Computed values

P42/nmc ZrO2(001), distorted by relaxation, on Fm-3m TaN(100) by r2SCAN+rVV10 (remark: an idealized interface; this method failed its lab check) → clamped-ion interfacial 1/C -0.2 m²/F, interface contribution to EOT (frozen ions) -0.1 angstrom